With SevenNet-0 (machine-learned potential), we obtain for PbGe$_{3}$S$_{4}$ (space group Pmmm) an enthalpy of formation of -0.22 eV/atom.